- C₆H₄Cl₂CuN₂S [P2₁/m]: r²SCAN+rVV10 (remark: without LO-TO splitting) highest optical phonon frequency at Γ 3233 1/cm
- SmMn(SeO3)2Cl [P-1]: r²SCAN+U one-dimensional rms displacement of Sm atoms at 298 K 0.085 Å, one-dimensional rms displacement of Mn atoms at 298 K 0.105 Å, one-dimensional rms displacement of Se atoms at 298 K 0.093 Å, one-dimensional rms displacement of Cl atoms at 298 K 0.116 Å, one-dimensional rms displacement of O atoms at 298 K 0.115 Å
- YbAuBi [P6₃mc]: DFT-r2SCAN TCR at room temperature 0.34 % per K, volume resistivity at 77 K 20 μΩ cm, current-weighted MFP at room temperature 13 nm, Drude scattering time τ at room temperature 19 fs, κe (Wiedemann–Franz, 300 K) 8.5 W m⁻¹ K⁻¹, plasma frequency ωp 1.7 eV
- BaTi₆O₁₃ [P1̄]: DFT-r2SCAN static εr 46.1
- chalcopyrite AgGaSe2 [I-42d]: HSE06+SOC σ/τ at zero doping and T = 900 K 0.00072 ×10¹⁸ per Ω m s
- Li₈PtO₆ [R3̄], CB electrons: HSE06+SOC Seebeck coefficient α for a doping density of 1e+18/cm³ at 900 K -819 μV/K, Seebeck coefficient α for a doping density of 1e+19/cm³ at 900 K -621 μV/K, Seebeck coefficient α for a doping density of 1e+20/cm³ at 900 K -422 μV/K, Seebeck coefficient α for a doping density of 1e+21/cm³ at 900 K -223 μV/K
- Cu₂Al₂SeS₃ [C2], CB electrons: r²SCAN+SOC Seebeck coefficient α for a doping density of 1e+18/cm³ at room temperature -324 μV/K, Seebeck coefficient α for a doping density of 1e+19/cm³ at room temperature -148 μV/K, Seebeck coefficient α for a doping density of 1e+20/cm³ at room temperature -72 μV/K
- thiospinel CoRh₂S₄, temperature: 300 K: DFT-r2SCAN 50% thermal conductivity accumulation frequency 68 1/cm, 90% thermal conductivity accumulation frequency 114 1/cm